Calculated properties

The band of the antisymmetric C-H stretch of CH2 bonded to C and N (mixed with the antisymmetric C-H stretch of CH3 bonded to N; one mode per cell) at the reacting site after the step (O)2Hf(NEtMe)2* + H2O → (O)2Hf(NEtMe)(OH)* + HNEtMe (earlier: Hf(NEtMe)4 binds at O-H and loses NEtMe as HNEtMe, then the grafted group loses NEtMe as HNEtMe to another O-H) on amorphous SiO2 surface carrying 4.1 × 10¹⁴ OH/cm² (simulation cell of 1.5 nm²) was studied in r2SCAN+rVV10 (remark: such values missed their lab check in r2SCAN+rVV10; one small patch, and a learned potential made the glass; the product may have lower forms), where its harmonic wavenumber equals 3019 cm-1, its anharmonic wavenumber (Morse estimate) equals 2886 cm-1 and its harmonic wavenumber with D in place of H equals 2240 cm-1.